With r2SCAN with a full core hole, we obtain for a hydroxyl's O at interstitial H (charge +1) in amorphous multicomponent oxide with In, Ga and Zn cations in a mole ratio of 2:1:3 (remark: such values missed their lab check; a learned potential made the glass; some sites include a lasting rearrangement of the glass) a dispersion (1 s.d.) of oxygen K-edge X-ray absorption centroids across 29 sites of 0.26 eV, an O K-edge XAS centroid (528–548 eV, 1 eV broadening, calibrated to the measured ZnO peak), averaged over the 8 sites bonded to 2 In and 1 Zn of 539.18 eV, an O K-edge NEXAFS centroid position (528 to 548 eV, broadened by 1 eV, energy axis calibrated on the experimental ZnO peak, mean of the 3 absorbing sites with a first coordination shell of 3 In) of 539.24 eV, a site-averaged O K-edge XANES centroid for O coordinated by 1 In + 1 Ga + 1 Zn (5 sites, range 528–548 eV, broadening 1 eV, aligned to the experimental ZnO peak) of 539.43 eV, an O K-edge XAS centroid (528–548 eV, 1 eV broadening, calibrated to the measured ZnO peak), averaged over the 5 sites bonded to 1 In and 2 Zn of 539.51 eV and an O K-edge NEXAFS centroid position (528 to 548 eV, broadened by 1 eV, energy axis calibrated on the experimental ZnO peak, mean of the 5 absorbing sites with a first coordination shell of 3 Zn) of 539.55 eV.
With LAK with a full core hole on r2SCAN geometries, we obtain for a random O atom in amorphous InGaZnO4 cooled from the melt at 270 K/ps (defect-free) (remark: such values missed their lab check; a learned potential made the glass) a dispersion (1 s.d.) of oxygen K-edge X-ray absorption centroids across 64 sites of 0.25 eV, an O K-edge XAS centroid (528–548 eV, 1 eV broadening, calibrated to the measured ZnO peak), averaged over the 3 sites bonded to 2 Ga and 1 Zn of 538.60 eV, an O K-edge NEXAFS centroid position (528 to 548 eV, broadened by 1 eV, energy axis calibrated on the experimental ZnO peak, mean of the 4 absorbing sites with a first coordination shell of 3 Ga) of 538.70 eV, an O K-edge XAS centroid (528–548 eV, 1 eV broadening, calibrated to the measured ZnO peak), averaged over the 8 sites bonded to 2 In and 1 Ga of 538.40 eV, a site-averaged O K-edge XANES centroid for O coordinated by 2 In + 1 Ga + 1 Zn (3 sites, range 528–548 eV, broadening 1 eV, aligned to the experimental ZnO peak) of 538.32 eV and an O K-edge XAS centroid (528–548 eV, 1 eV broadening, calibrated to the measured ZnO peak), averaged over the 3 sites bonded to 2 In and 2 Zn of 538.30 eV.